Crystal; Space group; Functional; Result; lab value
OsPt2Sb2As2Te2; No. 29; r2SCAN+rVV10; heat of formation -0.40 eV/atom; -
NaLi4Mg4Zn6Al5Te20; No. 82; r2SCAN; net spin moment 0.00 μB per atom; -
GeSiSe4; No. 111; HSE06; calculated E_gap 0.71 eV; -
alpha-iron sesquioxide; No. 167; the RPA on formation and cohesion (on r2SCAN's orbitals); RPA cohesive energy 4.87 eV/atom; cohesive energy = 4.97 eV per atom (rhombohedral, atomization enthalpy at 298 K, thermochemical cycle)
Ni7RhAs7Se8S; No. 1; r2SCAN; bulk modulus K 101 GPa; -
NdBi15SbOSe10; No. 6; r2SCAN+rVV10; atomic volume 30.6 Å³ per atom; -
Ag14RhI3F12; No. 12; r2SCANh; atomic volume 16.5 Å³ per atom; -
Ac3GeTe2I; I4122; r2SCAN+rVV10; net spin moment 0.00 μB per atom; -